DFT results

- Sc₄Te₄Se (#12): DFT-r2SCAN heat of formation -1.52 eV atom⁻¹
- BeHg₃Te₂S₂ (#38): DFT-PBEsol (remark: doubtful: the cell and its end members may not have kept one structure) formation energy referenced to the Amm2 phases of BeHg₃Te₄ and BeHg₃S₄ 49.76 meV atom⁻¹
- Ca₃La₄, (101)-oriented film, about 11 Å thick ({771} on the underlying cubic axes): DFT-HSE06 calculated energy gap 0.00 eV
- TaGe (P213), (001) surface, 7.6 Å film: r²SCAN+SOC (remark: doubtful: it includes the strain energy of another functional's geometry) γ_surf 2.02 J/m²
- Zr5Si2As (Fmmm), neutral N interstitial, 32-atom cell, from the pure elements: DFT-PBEsol E_form -2.45 eV
- Fr₂Ni₃S₄ (#69), (110) facet, 7.6 Å film: HISS electron affinity 2.88 eV
- FrLiPo (P4/nmm), neutral Cu interstitial, 24-atom cell: DFT-HSE06 (remark: doubtful: the moment doesn't fit the electron count, so bands are partly filled on this k-mesh) calculated widest DOS gap near the Fermi level EF 0.417 eV, calculated energy gap between occupied and unoccupied states 0.000 eV, net spin magnetization integrated over the cell 0.751 μB, maximum local spin moment 0.208 μB
- SrS, (001)-oriented film, about 15 Å thick, with Pb for the outermost Sr: DFT-PBEsol average nearest-neighbor distance 2.864 Å, thickness between the outermost atoms 11.74 Å, nearest-neighbour distance from a substitution site to the rest of the slab 2.824 Å
- YNi4As2 (P42/mnm), (001) surface, 5.6 Å film: SOGGA (remark: doubtful: it includes the strain energy of another functional's geometry) γ_surf 1.91 J/m²
- Sc₄Co₂Cu (#166), (0001) facet, 21.1 Å film: DFT-PBEsol vacuum work function 2.81 eV
- Pb₂CdSSe₂ (#107): DFT-HSE06 calculated widest DOS gap near the Fermi level EF 0.444 eV, calculated energy gap between occupied and unoccupied states 0.444 eV
- TiPd4Au3 (C2/m), Ni substituting for Au (next to 4 Au and 8 Pd), 1 in 12: DFT-r2SCAN electronic DOS in a window of about ±0.4 eV centered on the Fermi energy 0.567 states/eV per atom
- Ga8PAs7 (Cmm2), neutral As-on-Ga antisite (site 4 of 4), 32-atom cell: CAM-B3LYP calculated widest DOS gap near the Fermi level EF 2.848 eV, calculated energy gap between occupied and unoccupied states 2.848 eV
- SnGe₁₃ (#44): DFT-r2SCAN electronic DOS in a window of about ±0.4 eV centered on the Fermi energy 0.026 states/eV per atom
- Rb₂PuCl₆ (#164), (10-10) facet, 18.8 Å film: DFT-r2SCAN maximum local spin moment 4.099 μB
- HfTeH₂ (#160), I atom occupying a Te lattice site (I(Te)), 1 in 16: DFT-r2SCAN cell parameter a 3.581 Å, cell parameter along the c axis 14.98 Å, average nearest-neighbor distance at the 11-coordinate dopant site 2.986 Å, change in cell volume per atom 0.272 %
- TiPtSO₃ (#8): DFT-PBEsol heat of formation -1.42 eV atom⁻¹
- NbW4CN4 (P3m1): PBEsol+DMFT long-time d-shell moment in the paramagnet (maximum over sites) 0.000 μB, largest instantaneous d-shell moment m_inst 1.619 μB
- GaAlNP (#31): DFT (LDA) calculated energy gap between occupied and unoccupied states 0.033 eV
- In₃Se₂ (#43), (100) facet, 12.1 Å film: DFT (LDA) calculated energy gap 0.00 eV
- SnGeSi₁₀ (#25), Al atom occupying a Si lattice site (Al(Si)) (site 7 of 10), 1 in 20: DFT-HSE06 calculated widest DOS gap near the Fermi level EF 0.405 eV, calculated energy gap between occupied and unoccupied states 0.000 eV
- Pt₄In (#87), (100) facet, 6.3 Å film: DFT-HSE06 vacuum work function 4.93 eV
- Pt₅Se₆Te₄ (#2), As atom occupying a Se lattice site (As(Se)) (site 2 of 3), 1 in 12: DFT-HSE06 electronic DOS in a window of about ±0.4 eV centered on the Fermi energy 0.180 states/eV per atom
- Zn8CdSe9 (P1), far pair: r²SCAN+rVV10 defect–defect interaction energy (negative if attractive) -0.013 eV
- Ge₂Si₅C (#82): PET-MAD-S 1.6 (machine-learned potential) compression modulus 102 GPa
- ScNi₄Cu (#216), neutral vacancy on the Cu sublattice (V(Cu)), 24-atom cell: DFT (LDA) electronic DOS in a window of about ±0.4 eV centered on the Fermi energy 0.974 states/eV per atom
- L12 CrNi₃ (#221), Mo atom occupying a Cr lattice site (Mo(Cr)), 1 in 8: PET-OMat-S (machine-learned potential) ΔE_sub -0.07 eV
- BaIr₂BP (#107), Al atom occupying a B lattice site (Al(B)), 1 in 5: vdW-DF-C09 electronic DOS in a window of about ±0.4 eV centered on the Fermi energy 0.286 states/eV per atom
- Nb₅IrRh₄ (#123), (101) facet, 5.6 Å film: PET-OMAD-S (machine-learned potential) γ_surf 2.59 J/m²
- NbSe₂ (#194), Sc atom occupying a Nb lattice site (Sc(Nb)) (site 2 of 2), 1 in 12: GFN1-xTB (tight binding) electronic DOS in a window of about ±0.4 eV centered on the Fermi energy 1.071 states/eV per atom
- Ga₅AlAs₂Sb₄ (#6), neutral vacancy on the Sb sublattice (V(Sb)) (site 3 of 4), 24-atom cell: DFT-HSE06 calculated energy gap between occupied and unoccupied states 0.000 eV
- YFe₄As₂ (#136), (100) facet, 10.7 Å film: MS-PBEl electronic DOS in a window of about ±0.2 eV centered on the Fermi energy 0.676 states/eV per atom, spin polarization near EF -1.51 %, maximum local spin moment 2.581 μB